DFT results

When Pt2MoW (Cmmm, #65) is calculated with DFT-HSE06, the density of states within about 0.2 eV of the Fermi energy is 0.562 states/eV per atom and the avg. Fermi velocity vF is 5.370 10⁵ m/s. We ran MACE-MPA-0 (machine-learned potential) on AlTi2N (P63/mmc, #194) (+1.5% biaxial strain in the (11-20) plane) and found that its volume per atom is 13.5 A^3/atom. We ran DFT (LDA) on Au5AlP (P4/mmm, #123) and found that its calculated bandgap energy is 0.00 eV. We ran DFT-HSE06 on K2CdSiSe4 (I-42m) and found that its me* is 0.24 m_0.